Computed values

With PW6B95-D3(BJ)//ωB97X-D3(BJ), we obtain for the gas-phase insertion Si(CH3)3(N(CH3)2) + SiH2 → CH3N(CH3)Si(CH3)2SiH2CH3 (remark: the same calculation in ωB97M-V missed its lab check on activation energies) an enthalpy barrier at 298 K with respect to the free reactants on the singlet potential energy surface of 6.9 kJ mol⁻¹.

Calculations on the gas-phase reaction SeH(NCO) → SeH + NCO with ωB97M(2)//PBE0-D3(BJ) (remark: not checked against measurements) yield a bond dissociation enthalpy (BDE) at 298 K of 249.6 kJ mol⁻¹.

Calculations on the reaction Si-O + H2O → Si-OH + H-O of one molecule with one Si-O bond in carbon-bridged OSG (SiCOH) with bridging CH2:O = 1:3 (model Si32C16O48H32) (at one 1.63 Å bond picked for a low transition state, with the attacked Si bonded to 3 O and 1 C, and the leaving O to 2 Si at an angle of 138° to the bond) with PBE0-D3(BJ) on r²SCAN+rVV10 geometries (remark: the glass is a bond-switching model; the highest of 2 saddles) yield a calculated Γ-point band gap of the cell at the transition state of 7.11 eV.

With PBE0-D3(BJ)//ωB97X-D3(BJ), we obtain for the gas-phase dissociation RhH2Cl → RhH2 + Cl (remark: not checked against measurements; a species has a lower, rearranged form) a bond strength (BDE, 0 K) of 3.09 eV.

With ωB97M-V without VV10//ωB97X-D3(BJ), we obtain for gaseous TiCl2(NEt2) (name: dichloro(diethylamido)titanium) (remark: not checked against measurements) a static electronic polarizability (αxx + αyy + αzz)/3 of 18.5 Å³.

With r²SCAN with half a core hole, we obtain for an O atom (of a hydroxyl; neighbours Zn at 2.03 Å (which has 4 O), In at 2.19 Å (5 O), Zn at 2.42 Å (5 O); H at 0.977 Å; 0.98 Å from the defect) at interstitial H (charge +1; as a hydroxyl; nearest metals Ga at 2.3 Å, Zn at 2.5 Å, Zn at 2.5 Å, In at 2.6 Å and Zn at 2.7 Å) in a-InGaZnO4 (1 eV broadening, energy scale calibrated to ZnO's measured peak) (remark: not checked against measurements; a learned potential made the glass) a cross section at the 1st of 2 maxima in the O K-edge NEXAFS spectrum of 1.11 Mb and a maximum cross-section σ_max of O K-edge absorption peak 2 of 2 of 1.15 Mb.

Calculations on a C atom (bonded to 3 C and Ru; C-C 1.41 to 1.50 Å, C-Ru 2.20 Å; one of 2 alike) of intact adsorbed (2,4-dimethylpentadienyl)(ethylcyclopentadienyl)ruthenium on adsorbate-free Mo (110) facet (coverage 0.89 per nm²) with PBEsol ΔSCF on r²SCAN+rVV10 geometries (remark: its lab check passed, but had no case like this; partly dissociated, with a bond stretched by over 18%) yield a C 1s core-level binding energy relative to EF (calibrated against one experimental peak) of 284.99 eV.

With RPBE on r²SCAN geometries, we obtain for an extra Li atom in amorphous TaN (relaxed from the largest voids, mean over sites) (remark: the same calculation in r2SCAN missed its lab check; a learned potential made the glass; the glass settled further at some sites; single hops understate the barrier to diffusion) a single-hop diffusion barrier, easiest hop of 1.38 eV and an E_sol(TS) of the lowest-barrier hop, ref. bulk Li of 0.81 eV.

Calculations on N(CH3)4⁺-assisted Si–O cleavage by aqueous OH⁻ in the SiF3-OSiH3 model of SiO2 (3 further explicit waters, etchant at 1 mol/L, its parts already together, associative path) with ωB97M-V/C-PCM//B3LYP-D4 (remark: this method missed its lab check) yield a G(reactant complex) − G(separated reactants) at 25 °C of 37.4 kJ mol⁻¹, a Gibbs free energy of the first intermediate (adduct) relative to the separated reactants at 25 °C of -91.3 kJ mol⁻¹, a Gibbs free energy change ΔG on going from the separated reactants to the second TS (Si–O bond formation) at 25 °C of -58.3 kJ mol⁻¹, a Gibbs free energy of the second intermediate (adduct) relative to the separated reactants at 25 °C of -66.8 kJ mol⁻¹, a Gibbs free energy of TS3 (2 H transfers) relative to the separated reactants at 25 °C of -20.0 kJ mol⁻¹ and an Int3 adduct free energy vs. free reactants (25 °C) of -43.5 kJ mol⁻¹.

Calculations on the CoH⁻ + O dissociation channel of isolated Co(O)H⁻ with ωB97M-V//ωB97X-D3(BJ) (remark: not checked against measurements; unsure, as CCSD(T) disagrees; a ground state's spin is unsure) yield a dissociation energy at 0 K of 5.56 eV.

With PBEsol, we obtain for NaCl-type MgO with 2 Be substituted for Mg per 16 formula units (one quasi-random cell, (001) film clamped to the lattice of NbN, space group P1, pseudocubic axes a ≤ b) (remark: the same calculation in r2SCAN+rVV10 missed its lab check; r2SCAN+rVV10 missed a lab check of how strain shifts anatase's soft mode) a polar soft-mode frequency ωSM along a of 175 1/cm, a frequency of the b-polarised soft phonon of 148 1/cm, a soft phonon frequency for polarization along c of 484 1/cm, a fractional soft-mode contribution to ε_ion along a of 0.13, a Δε_soft/ε_ion along b of 0.20 and a relative weight of the soft mode in the phonon part of the permittivity (E ∥ c) of 0.13.

Calculations on H3PO4-induced Zr–O bond scission in Zr(OH)3-OSi(OH)3 (a cluster representing zirconium silicate) in water (3 further explicit waters, etchant at 1 mol/L, a path on which the metal first binds the new group) with PBE0-D3(BJ)/SMD//B3LYP-D4 (remark: this method missed its lab check; in ωB97M-V/SMD it lies below a neighboring minimum, so is no barrier from that side; includes the metal's uptake of water; the metal may hold too few waters; forms with a further bridge, which can be much lower, were left out) yield a free energy of the second transition state (2 hydrogen transfers) with respect to the isolated reactants at 25 °C of -46.0 kJ mol⁻¹.